{"formula": "reaction 1/2 [Cu(iPr-amd)]2(g) + 2 Al(CH3)3(g) → CuAl(s) + Al(iPr-amd)(CH3)2(g) + 1/2 CH2CCH2(g) + 5/2 CH4(g)", "case": "iPr-amd: N,N'-diisopropylacetamidinate", "xc": "optB88-vdW//rev-vdW-DF2", "remark": "this method missed its lab check, putting depositions too far uphill", "electronic energy of reaction [eV]": -2.64, "ΔrG at 200 °C, pi = 1 bar for every gas [eV]": -3.15, "ΔrG at 300 °C, pi = 1 bar for every gas [eV]": -3.25, "ΔrG at 400 °C, pi = 1 bar for every gas [eV]": -3.35}
{"formula": "cleavage of iodine from surface-bound MoI3, with MoI2 and I both staying adsorbed, on Mo5Si3(110) terminated by silicon", "xc": "harmonic transition-state theory on optB88-vdW//rev-vdW-DF2", "remark": "the same calculation in rev-vdW-DF2 missed its lab check on barriers; close to its periodic image, so may depend on the cell's size; the barrier may be too low, as DFT didn't follow the whole path", "log10 kf(200 °C) in s⁻¹": 8.4, "log10 kf(300 °C) in s⁻¹": 9.1, "log10 kf(400 °C) in s⁻¹": 9.6, "log10 of the reverse rate constant in s⁻¹ at 300 °C, per site at unit coverages": 5.2}
{"formula": "gaseous GaH2(OH2)", "case": "name: aquadihydridogallium", "xc": "G0W0@ωB97X-D3(BJ)//ωB97X-D3(BJ)", "remark": "not checked against measurements", "binding energy of occupied level 7, counted from the highest, with levels of like energy grouped [eV]": 16.7, "binding energy of occupied level 8, counted from the highest, with levels of like energy grouped [eV]": 20.4, "binding energy of occupied level 9, counted from the highest, with levels of like energy grouped [eV]": 25.6, "binding energy of occupied level 10, counted from the highest, with levels of like energy grouped [eV]": 34.0}
{"formula": "a free-standing (001) film of 6 cation layers cut from tetragonal (P42/nmc) ZrO2", "case": "indexed on a 3.6 × 3.6 × 5.2 Å cell, with 1 NH3 taken up on each face per 26 Å² cell", "xc": "r²SCAN+rVV10", "remark": "not checked against measurements; the film left that phase as it relaxed, and what it became depends on the search", "effective coordination number (ECoN) of cation layer 1, counted from the surface (average of the two surfaces)": 5.3, "effective coordination number (ECoN) of cation layer 2, counted from the surface (average of the two surfaces)": 6.3, "effective coordination number (ECoN) of cation layer 3, counted from the surface (average of the two surfaces)": 6.5}
{"formula": "α-Al2O3(0001) (hydroxylated, bridging OH: 15.3 nm⁻²)", "case": "band of the umbrella of CH3 bonded to Si (3 modes per cell) at the reacting site before the step O-SiMe3* + Al2Me6 → O-Al2Me5* + SiMe4 (earlier: SiMe3(NMe2) binds at O-H and loses NMe2 as HNMe2), 1.4 nm² cell", "xc": "r²SCAN+rVV10", "remark": "not checked against measurements", "infrared intensity per cell for polarization perpendicular to the surface [km/mol]": 31}
{"formula": "reaction Mo(C6H6)2* → Mo(cyclo[CCHCHCHCHCH])(C6H6)* + H* on Mo(321) precovered with 10.8 O per nm²", "case": "1.67 nm² cell", "xc": "harmonic transition-state theory on rev-vdW-DF2", "remark": "this method missed its lab check on clean surfaces' barriers; any barrier to entering the layer is left out; may be too fast, as any rise to the separated fragments isn't counted", "log10 of the reactive sticking probability at 300 °C, assuming no blocking by the layer": 0.0}
{"formula": "NbOI2-structured NbOI2 in the monolayer limit", "case": "at +1% biaxial strain, relaxed from a polar start", "xc": "PBEsol with spin-orbit coupling", "remark": "not checked against measurements", "vacuum-aligned VBM at Γ (upper-side vacuum) [eV]": -5.187, "conduction band edge at Γ with respect to the vacuum level above the slab [eV]": -4.459}
{"formula": "Si-Ge bond breaking by H2O in the water-solvated SiF3-Ge(SiH3)3 cluster model of SiGe", "case": "3 further explicit waters, in pure water, associative path", "xc": "PBE0-D3(BJ)/SMD//B3LYP-D4", "remark": "this method missed its lab check", "Gibbs free energy of association of the separated reactants into the reactant complex at 25 °C [kJ/mol]": 23.7, "ΔG at 25 °C from the separated reactants to the first transition state (Si–O bond formation with hydrogen transfer) [kJ/mol]": 56.4, "relative free energy ΔG of the adduct IM1 at 25 °C (separated reactants taken as zero) [kJ/mol]": 6.6, "relative free energy of TS2 at 25 °C (Si-Ge cleavage, separated reactants taken as zero) [kJ/mol]": 53.7, "G(INT2) − G(separated reactants) at 25 °C (bond broken, new group on the center) [kJ/mol]": 34.8, "free energy of the product complex with respect to the isolated reactants at 25 °C [kJ/mol]": -48.2}
{"formula": "adsorbed platinum cluster of 4 atoms on single-layer MoSe2", "case": "lowest heaped or upright form", "xc": "r²SCAN+rVV10", "minimum Pt–Pt distance within the cluster [Å]": 2.54, "shortest adsorbate–Se(surface) distance [Å]": 2.32, "overall charge state of the cluster from Bader charge analysis [e]": -0.24, "net spin magnetization of the cluster by Hirshfeld partitioning [μB]": 1.8, "adhesion energy relative to the free cluster frozen in its supported geometry (positive = bound) [eV]": 4.50}
{"formula": "bare ruthenium (0001) substrate", "case": "band of the rock of CH3 bonded to O (mixed with the up-and-down vibration of H bonded to three Ru; 2 modes per cell) at the reacting site before the step OMe* + H* → MeOH (earlier: MeOH dissociates at a bond to H), 1.0 nm² cell", "xc": "r²SCAN+rVV10", "remark": "not checked against measurements", "infrared intensity per cell for polarization perpendicular to the surface [km/mol]": 0.2}
{"formula": "a-In-Zn-O (cation ratio In:Zn = 2:1)", "case": "11 O atoms (those within 4 Å of the defect) at interstitial H (charge -1; as H on metal; nearest metals Zn at 1.7 Å, In at 2.0 Å, Zn at 2.5 Å, In at 3.1 Å and In at 3.3 Å)", "xc": "DFT (r2SCAN)", "remark": "not checked against measurements; a learned potential made the glass; usually not the lowest form at this charge; includes a lasting rearrangement of the glass; without the cell's charged background, about 0.2 eV higher per unit of positive charge", "average initial-state O 1s core-level binding energy shift relative to the same atoms in the defect-free structure [eV]": -0.07}
{"formula": "the aqueous reaction Si(OH)(CH3)(OSiH3)2 + H3PO4 → CH4 + Si(OH)(OSiH3)2(OP(O)(OH)2)", "case": "undissociated molecules at 1 mol/L in pure water, no explicit solvent", "xc": "PBE0-D3(BJ)/SMD//B3LYP-D4", "remark": "checked against only a few measurements", "Gibbs free energy of reaction at 25 °C [kJ/mol]": -87.0}